Computed values

* monoclinic SrYbF5 (strontium ytterbium fluoride) (#15): r2SCAN shifted to the HSE06 gap refractive index at 589 nm (at 41° from a) 1.46, refractive index at 589 nm (at 44° from c) 1.47, refractive index at 589 nm (along b) 1.48
* monoclinic KTcF5 (potassium technetium fluoride) (#15): r2SCAN shifted to the HSE06 gap refractive index at 589 nm (along c) 1.48, refractive index at 589 nm (along b) 1.50, refractive index at 589 nm (perpendicular to the bc plane) 1.52